When Sr2ZnSeO6 [P63/mmc, hexagonal] is calculated with r2SCAN, the theoretical density is 5.29 g/cm^3, the energy relative to the most stable decomposition products is 332 meV atom⁻¹ and the cohesive energy of the solid is 4.17 eV/atom.

When W4CrFePtCu [Pma2] is calculated with r2SCAN, the theoretical density is 15.65 g/cm^3, the energy relative to the most stable decomposition products is 88 meV atom⁻¹, the cohesive energy of the solid is 6.23 eV/atom and the N(E_F) is 0.50 per eV per atom.

We ran r2SCAN on Co4Ni3Rh9Al8 [Pmma, orthorhombic] and found that its theoretical density is 8.59 g/cm^3, its energy relative to the most stable decomposition products is 31 meV atom⁻¹, its cohesive energy of the solid is 5.37 eV/atom and its N(E_F) is 0.46 per eV per atom.

When FePd2Cu [P4/mmm, tetragonal] is calculated with r2SCAN, the theoretical density is 10.20 g/cm^3, the energy relative to the most stable decomposition products is 21 meV atom⁻¹, the cohesive energy of the solid is 4.33 eV/atom and the N(E_F) is 0.46 per eV per atom.

When BiAl3Te6 [P-31c] is calculated with r2SCAN+rVV10, the theoretical density is 4.05 g/cm^3, the energy relative to the most stable decomposition products is 34 meV atom⁻¹ and the cohesive energy of the solid is 3.31 eV/atom.

When Mg3HfO5 [Pc, monoclinic] is calculated with r2SCAN, the theoretical density is 5.87 g/cm^3, the energy relative to the most stable decomposition products is 34 meV atom⁻¹ and the cohesive energy of the solid is 6.07 eV/atom.

When BiGaZrO5 [C2, monoclinic] is calculated with r2SCAN+rVV10, the theoretical density is 7.28 g/cm^3, the energy relative to the most stable decomposition products is 15 meV atom⁻¹ and the cohesive energy of the solid is 5.74 eV/atom.

When Ba2La2NiAs4 [Pm, monoclinic] is calculated with r2SCAN, the theoretical density is 5.57 g/cm^3, the energy relative to the most stable decomposition products is 93 meV atom⁻¹, the cohesive energy of the solid is 4.44 eV/atom and the N(E_F) is 0.30 per eV per atom.

We ran r2SCAN+D4 on As2PoTe2 [R-3m, rhombohedral] and found that its theoretical density is 6.98 g/cm^3 and its energy relative to the most stable decomposition products is 70 meV atom⁻¹.

When SrTiO3 (perovskite, Pm-3m) is measured, the density is 5.12 g/cm³ (from unit-cell volume). When SrTiO3 [C2/c] is calculated with r2SCAN, the theoretical density is 3.86 g/cm^3 and the cohesive energy of the solid is 6.34 eV/atom.

We ran r2SCAN+rVV10 on Pd2SnBi2 [P21/m, monoclinic] and found that its theoretical density is 10.99 g/cm^3, its energy relative to the most stable decomposition products is 20 meV atom⁻¹, its cohesive energy of the solid is 3.82 eV/atom and its N(E_F) is 0.34 per eV per atom.

We ran r2SCAN on Pb2TiTcO6 [C2/m] and found that its theoretical density is 8.78 g/cm^3, its energy relative to the most stable decomposition products is 17 meV atom⁻¹ and its cohesive energy of the solid is 5.37 eV/atom.

When Zn2Ga2O5 [C2221, orthorhombic] is calculated with r2SCAN, the theoretical density is 6.08 g/cm^3, the energy relative to the most stable decomposition products is 60 meV atom⁻¹ and the cohesive energy of the solid is 4.41 eV/atom.

We ran r2SCAN on Sr2InF7 [Pnma, orthorhombic] and found that its theoretical density is 5.01 g/cm^3 and its cohesive energy of the solid is 4.87 eV/atom.

When Cu2PtRuO5 [P-1] is calculated with r2SCAN, the theoretical density is 8.19 g/cm^3, the energy relative to the most stable decomposition products is 175 meV atom⁻¹ and the cohesive energy of the solid is 4.47 eV/atom.

When Sc2Mo3Si4 [Pnma, orthorhombic] is calculated with r2SCAN, the theoretical density is 5.82 g/cm^3, the energy relative to the most stable decomposition products is -74 meV atom⁻¹, the cohesive energy of the solid is 5.58 eV/atom and the N(E_F) is 0.26 per eV per atom.

We ran r2SCAN+U on Ni2InGaO5 [C2/m] and found that its theoretical density is 6.42 g/cm^3 and its energy relative to the most stable decomposition products is 48 meV atom⁻¹.

We ran r2SCAN+rVV10 on MgScAlS4 [Pnma, orthorhombic] (non-spin-polarized) and found that its theoretical density is 2.61 g/cm^3 and its cohesive energy of the solid is 4.90 eV/atom.

When Sr2Y2S5 [P21/m, monoclinic] is calculated with r2SCAN, the theoretical density is 3.68 g/cm^3 and the cohesive energy of the solid is 5.37 eV/atom.

We ran r2SCAN on Th4FeCoC4H2 [Pmmm] and found that its theoretical density is 10.11 g/cm^3, its energy relative to the most stable decomposition products is 79 meV atom⁻¹, its cohesive energy of the solid is 6.08 eV/atom and its N(E_F) is 0.27 per eV per atom.

We ran r2SCAN on GeNbO4 [Cc, monoclinic] and found that its theoretical density is 4.95 g/cm^3, its energy relative to the most stable decomposition products is 57 meV atom⁻¹ and its cohesive energy of the solid is 5.92 eV/atom.

We ran r2SCAN on MgVBe2 [P2/m, monoclinic] and found that its theoretical density is 2.96 g/cm^3, its energy relative to the most stable decomposition products is 239 meV atom⁻¹, its cohesive energy of the solid is 3.44 eV/atom and its N(E_F) is 0.29 per eV per atom.

We ran r2SCAN+rVV10 on Cu2HgBeO5 [Cmcm, orthorhombic] and found that its theoretical density is 7.21 g/cm^3, its energy relative to the most stable decomposition products is 254 meV atom⁻¹, its cohesive energy of the solid is 3.91 eV/atom and its N(E_F) is 0.39 per eV per atom.

We ran r2SCAN on ZnHfO3 [P63mc] and found that its theoretical density is 8.26 g/cm^3, its energy relative to the most stable decomposition products is 151 meV atom⁻¹ and its cohesive energy of the solid is 6.06 eV/atom.

We ran r2SCAN on Zn2(SeO3)(SeO4) [P1] and found that its theoretical density is 4.28 g/cm^3, its energy relative to the most stable decomposition products is 48 meV atom⁻¹ and its cohesive energy of the solid is 3.59 eV/atom.

We ran r2SCAN on LuCr2Zn4 [I4/mmm, tetragonal] and found that its theoretical density is 8.11 g/cm^3, its energy relative to the most stable decomposition products is -2 meV atom⁻¹, its cohesive energy of the solid is 2.70 eV/atom and its N(E_F) is 0.22 per eV per atom.

When In2SnO5 [P1, triclinic] is calculated with r2SCAN+rVV10, the theoretical density is 7.22 g/cm^3, the energy relative to the most stable decomposition products is 36 meV atom⁻¹ and the cohesive energy of the solid is 4.77 eV/atom.

When Ag2HfO3 [P63cm, hexagonal] (non-spin-polarized) is calculated with r2SCAN, the theoretical density is 8.03 g/cm^3 and the cohesive energy of the solid is 5.38 eV/atom.

When LiCuMgCrO4 [P2/m, monoclinic] is calculated with r2SCAN+U, the theoretical density is 4.74 g/cm^3 and the energy relative to the most stable decomposition products is 41 meV atom⁻¹.

We ran r2SCAN+U on BaCoInO4 [P21/m, monoclinic] and found that its theoretical density is 6.07 g/cm^3 and its energy relative to the most stable decomposition products is 81 meV atom⁻¹.

When Ag2CuSbO4 [P1, triclinic] is calculated with r2SCAN+rVV10, the theoretical density is 7.12 g/cm^3, the energy relative to the most stable decomposition products is 50 meV atom⁻¹, the cohesive energy of the solid is 3.98 eV/atom and the N(E_F) is 0.13 per eV per atom.

When GdV [P4/nmm, tetragonal] is calculated with r2SCAN, the theoretical density is 7.30 g/cm^3, the energy relative to the most stable decomposition products is 198 meV atom⁻¹, the cohesive energy of the solid is 4.15 eV/atom and the N(E_F) is 0.82 per eV per atom.